DFT results

Within r²SCAN+rVV10 + transition-state theory with a kT/h prefactor, a regular Hf-O bond near the interface of amorphous HfO2 on amorphous SiO2 (2.1 Å into the amorphous HfO2 from interface 1, total charge 0, reaction: Hf-O + HF → Hf-F + H-O) (remark: one path at one site in one model; not checked against measurements) is found to have a log10 of the zero-point-corrected forward rate per second (at 125 °C) of -1.5 and a log10 of the zero-point-corrected forward rate per second (at 400 °C) of 4.6. Within ωB97M-V/SMD//B3LYP-D4 with no outer waters, [Ga(C$_{6}$H$_{4}$O$_{2}$)(H$_{2}$O)$_{4}$]⁺(aq) (octahedral, singlet, ligand bound by 2 phenolic O; ligand, in any protonation state: catecholate) is found to have a HOMO energy of -7.664 eV, a LUMO energy (may be a diffuse state) of 0.340 eV, a continuum solvation energy of -425.0 kJ/mol and a dipole moment (about the center of mass) of 18.94 D. gaseous BCl2(NMe3) (name: dichloro(trimethylamine)boron) was studied in ωB97X-D3(BJ), where its Hirshfeld charge on the B atom equals -0.04 e, its Hirshfeld charge on each Cl atom equals -0.17 e, its Hirshfeld charge on the trimethylamine ligand equals 0.39 e, its Hirshfeld spin population on the B atom equals 0.65, its Hirshfeld spin population on each Cl atom equals 0.11 and its Hirshfeld spin population on the trimethylamine ligand equals 0.14. a two-atom system of uncharged Ge and Pt in free space (energies in the center-of-mass system, collision at zero impact parameter, lowest state found) was studied in scalar-relativistic MP2 (remark: not checked against measurements; lacks spin-orbit coupling, which matters here), where its distance of closest approach (at 1 eV) equals 1.672 Å, its distance of closest approach (at 3 eV) equals 1.630 Å, its distance of closest approach (at 10 eV) equals 1.526 Å, its distance of closest approach (at 30 eV) equals 1.365 Å, its distance of closest approach (at 100 eV) equals 1.139 Å and its distance of closest approach (at 300 eV) equals 0.909 Å. Within LDA, polar orthorhombic (Pca21) HfO2 with Al on 6.25% of the cation sites and V on 6.25% of the cation sites (stress-free, one quasi-random Hf28Al2V2O64 cell) (remark: not checked against measurements; uncertain, as one strain is very soft) is found to have a Hill bulk modulus of 205 GPa and a Hill shear modulus of 102 GPa. Within r²SCAN, F trapped at a vacancy in Ti (P63/mmc) (F next to 5 Ti) is found to have a Bader charge of F of -0.89 e and a Bader volume of F of 10.0 Å³. Within one-shot HSE06 on r²SCAN+rVV10 orbitals and geometries, free-standing ZrO$_{2}$(111) (cubic P$\bar{4}$3m parent phase, thickness of 5 cation layers) (clean slab with symmetry constraints) (remark: not checked against measurements; keeps its phase only while its symmetry is held) is found to have a surface energy (mean of both faces) of 1.09 J/m² and an energy relative to the bulk monoclinic (P21/c) phase of 432.5 meV per cation. gaseous InH(OH2) (name: aquahydridoindium) was studied in ωB97M-V//ωB97X-D3(BJ) (remark: not checked against measurements), where its vertical ionization energy equals 7.69 eV, its adiabatic ionization energy equals 7.21 eV, its adiabatic electron affinity (the anion is in loosely held pieces) equals 0.40 eV and its anion vertical detachment energy (the anion is in loosely held pieces) equals 0.66 eV. Within rev-vdW-DF2, CH3N(CH)CH2 adsorbed on Mo(110) (remark: this method missed its lab check) is found to have a formation energy (against CH4(g), NH3(g) and H2(g)) of 1.93 eV. CH$_{2}$CHC(O)CHCHCHCH(ads) → CH$_{2}$CHC(O)CHCHCHC(ads) + H(ads) on the Ni(111) surface was studied in rev-vdW-DF2 (remark: not checked against measurements; close to its periodic image, so may depend on the cell's size), where its reaction energy (each species adsorbed separately) equals -0.05 eV. the gas-phase reaction Ru(chd)(CO)2 + Si(OH)(NH2)3 → RuH(OSi(NH2)3)(chd)(CO)2 (second reactant: a molecular model of a silanol on nitride; surface modeled: silicon nitride; chd: 1,3-cyclohexadiene) was studied in PW6B95-D3(BJ)//ωB97X-D3(BJ) (remark: not checked against measurements; the new group bends back onto the metal, which a surface may not allow), where its reaction enthalpy at 298 K equals -36.0 kJ/mol. the reaction TaCp(CO)* → Ta(CO)* + (Cp)* on Al-terminated Al3Ta(110) was studied in optB88-vdW//rev-vdW-DF2 (remark: the same calculation in rev-vdW-DF2 missed its lab check; only an estimate, as no saddle converged), where its activation barrier from the adsorbed reactant equals 2.53 eV. Within r²SCAN on HSE06 geometries, a vacancy of Ge next to interstitial H in rutile GeO2 (P42/mnm) (charge -2, spin 1/2, about Cs symmetry, nucleus: Ge with 6 O at 1.77 to 1.96 Å, 4.34 Å from the atom with the most spin) (remark: the isotropic part lacks core polarization) is found to have an isotropic ⁷³Ge hyperfine coupling a of 1.52 MHz and an axial ⁷³Ge hyperfine coupling b (A∥ = a + 2b) of 0.01 MHz. A PKA on the N sublattice of AlN (#186) (wurtzite phase, primary knock-on atom with 4 Al nearest neighbors, 192-atom simulation cell, T = 0 K, initial velocity along [-0.79 -0.21 1 -0.34], 40° from the vector to a nearest neighbor, aimed 1.2 Å wide of the Al atom 1.5 Å ahead, one 29.7 eV recoil event) was studied in HSE06 on r²SCAN geometries (remark: not checked against measurements), where its energy stored in the relaxed damage equals 9.14 eV. Within ωB97M-V//ωB97X-D3(BJ), the gas-phase dissociation Mo(C6H6)⁺ → Mo + C6H6⁺ (remark: not checked against measurements) is found to have a dissociation energy at 0 K of 4.37 eV. Within a collision-limit estimate on ωB97M(2)//PBE0-D3(BJ), the gas-phase reaction Ag(dmae) → Ag + dmae (dmae: 2-dimethylaminoethoxo) (remark: not checked against measurements) is found to have a log10 of an upper bound on the high-pressure rate constant in s⁻¹ (200 °C) of -7.8, a log10 of an upper bound on the high-pressure rate constant in s⁻¹ (300 °C) of -3.5 and a log10 of an upper bound on the high-pressure rate constant in s⁻¹ (400 °C) of -0.5.